Calculated properties

At the rev-vdW-DF2 level, GaSe-type InTe in a parallel bilayer, interlayer slip from the AbbA BccB to the AbbA CaaC stacking (stacking notation starts at the bottom, capitals mark anions) (remark: the same calculation in r2SCAN+rVV10 missed its lab check; sensitive to the choice of valence shells) shows a width of a shear stacking boundary according to the Frenkel-Kontorova model of 3.20 nm. According to rev-vdW-DF2, parallel-aligned 2L GaS under interlayer sliding from AbbA-BccB to AbbA-CaaC stacking (biaxial strain of -2%, stacking sequence read from the bottom up, capital letters denote anions) (remark: the same calculation in r2SCAN+rVV10 missed its lab check) has a width of a shear stacking boundary according to the Frenkel-Kontorova model of 4.58 nm.